the study of adsorption in HSE06 (starting from r2SCAN's structures) run on Lu2Te3 (Fddd, orthorhombic), (001) surface plane finished: HSE06 adsorption energy of CO = -0.52 eV
the study of adsorption in HSE06 (starting from r2SCAN's structures) run on CuGaSiTe4 (I-4), (100) surface finished: HSE06 adsorption energy of CO = -0.56 eV
the study of adsorption in HSE06 (starting from r2SCAN's structures) run on In2Nb3C2 (P-3m1, trigonal), (0001) surface plane finished: HSE06 adsorption energy of CO = -0.04 eV
the study of adsorption in HSE06 (starting from r2SCAN's structures) run on PdF2 (P21/c, monoclinic), (100) surface plane, slab: large finished: HSE06 adsorption energy of CO = -0.11 eV
the study of adsorption in HSE06 (starting from r2SCAN+rVV10's structures) run on Ba3Sr2Sn4O13 (Cmcm), (100) surface finished: HSE06 adsorption energy of CO = -0.45 eV
the study of adsorption in HSE06 (starting from r2SCAN+rVV10's structures) run on Sc3TlS5 (C2/m, monoclinic), (100) surface plane finished: HSE06 adsorption energy of CO = -0.54 eV
the study of adsorption in HSE06 (starting from r2SCAN+rVV10's structures) run on cassiterite (SnO2), (110) surface plane finished: HSE06 adsorption energy of CO = -0.44 eV
the study of adsorption in HSE06 (starting from r2SCAN+rVV10's structures) run on chalcopyrite GaCuSe2, (110) surface plane, slab: large finished: HSE06 adsorption energy of CO = -0.47 eV
the study of adsorption in HSE06 (starting from r2SCAN's structures) run on CuBiO2 (P21/m, monoclinic), (100) surface plane, slab: large finished: HSE06 adsorption energy of CO = -0.96 eV
the study of adsorption in HSE06 (starting from r2SCAN+rVV10's structures) run on HfCa3P2Se2 (Cmmm, orthorhombic), (021) surface plane finished: HSE06 adsorption energy of CO = -0.54 eV
the study of adsorption in HSE06 (starting from r2SCAN's structures) run on Ga10Ru12Ta3Ge (Amm2, orthorhombic), (001) surface plane (remark: on one of two sides that nearly tie) finished: HSE06 adsorption energy of CO = -0.22 eV, ΔE_ads(H) − ΔE_ads(CO) (HSE06) = -0.35 eV
the study of adsorption in HSE06 (starting from r2SCAN's structures) run on spinel Sc2ZnSe4, (100) surface plane, slab: large finished: HSE06 adsorption energy of CO = -0.51 eV
the study of adsorption in HSE06 (starting from r2SCAN's structures) run on VNiCuO4 (Cmcm, orthorhombic), (010) surface plane finished: HSE06 adsorption energy of CO = -0.53 eV, HSE06 adsorption energy of H2O = -0.71 eV, adsorption energy of CO relative to that of H2O at the HSE06 level = 0.18 eV